* α-quartz SiO2, defect pair of C on the O site and Cu in an interstitial position (C_O–Cu_i), charge 0, spin 1/2, about C1 symmetry, nucleus: O with 2 Si at 1.60 to 1.65 Å, 2.79 Å from the atom with the most spin: HSE06 integrated p spin density inside the atomic PAW sphere 0.007 electrons
* bare (111) surface of Cu2O, ordered monolayer of the carboxylic acid C5H10O2 (R-COOH → RCOO* + H*, R = butyl, H* on a surface anion), molecules packed at 3.23 per nm², 1 to a cell: BEEF-vdW on rev-vdW-DF2 geometries (remark: not checked against measurements; a non-stoichiometric surface may be more stable; includes a rearrangement of the surface) per-molecule reaction energy ΔEr (from the uncoated surface and gaseous reactant, ΔEr < 0 favorable) -1.55 eV
* Ru(dmpd)2 adsorbed on Ru(0001), dmpd: 2,4-dimethylpentadienyl: detailed balance with unit sticking on optB88-vdW//rev-vdW-DF2 (remark: the same calculation in rev-vdW-DF2 missed its lab check on binding energies) log10 of the desorption rate constant in s⁻¹ at 200 °C 5.8, log10 of the desorption rate constant in s⁻¹ at 300 °C 7.9, log10 of the desorption rate constant in s⁻¹ at 400 °C 9.3
* hydroxylated m-ZrO2(-111) with 4.5 bridging OH/nm², reaction RuCpEt(CO)2 → Ru(C5H5)(CO)2* + Et* (RuCpEt(CO)2 = dicarbonyl(cyclopentadienyl)(ethyl)ruthenium), 10 Pa gas pressure, 1.33 nm² cell: transition-state theory on HSE06-D3(BJ)//r2SCAN+rVV10 (remark: r2SCAN+rVV10 missed its lab check on sticking probabilities; a higher saddle may lie on the way; a lower path may exist; the product can fall back, so it assumes a further step that takes 1 s; the saddle covers only part of the step; with estimated vibrations) log10(r_net / s⁻¹) per site at 150 °C, competing reactions neglected -14.5, log10(r_net / s⁻¹) per site at 250 °C, competing reactions neglected -14.4, log10(r_net / s⁻¹) per site at 350 °C, competing reactions neglected -14.4, log10(r_net / s⁻¹) per site at 450 °C, competing reactions neglected -14.4